1. Mg5Sc2Li (I4/mmm): r2SCAN ε_2 at 3 eV excluding the intraband (Drude) term 14, ε_2 at 5 eV excluding the intraband (Drude) term 1.6
2. AuIr2Ti3 (P4/mmm): r2SCAN ε_2 at 3 eV excluding the intraband (Drude) term 19, ε_2 at 5 eV excluding the intraband (Drude) term 13